Calculated properties

Sc₃Zr₅Si₃P₅S₃₂Cl₂ (space group P1) | DFT-HSE06 | calculated smallest direct gap 2.74 eV